Calculated properties

## transition state of the gas-phase reaction Hf(CH3O)(MeCp)2(CH3) + SiH3NHSiH3 → Hf(N(SiH3)2)(CH3O)(MeCp)2 + CH4, singlet path; second reactant: a molecular model of an imide bridge; surface modeled: silicon nitride
ωB97X-D3(BJ) results
Hf-C Mayer bond order (breaking bond): 0.67
H-N Mayer bond order (breaking bond): 0.39
MBO of the forming Hf–N bond: 0.37